Computed values

r2SCAN gives the Sb 3d core level of PrAuSb2 in P4/nmm (reference: antimony, in space group 166) a core-electron binding energy (CEBE) measured from the Fermi level of 527.49 eV, a core-level ΔEb of -0.71 eV, an initial-state shift of -0.75 eV and a final-state contribution to the core-level shift of 0.04 eV.

r2SCAN gives Sc4Zr3O12 in P1 a maximum longitudinal piezoelectric stress coefficient of 0.11 C m⁻², a maximum longitudinal piezoelectric strain constant of 0.5 pC/N, a largest shear piezoelectric modulus d of 1.2 pC/N, an absolute value of the hydrostatic piezoelectric charge coefficient of 0.4 pC/N, a maximum g33 over all directions of 2.3 mV m/N and a largest squared thickness coupling factor of 0.0 %.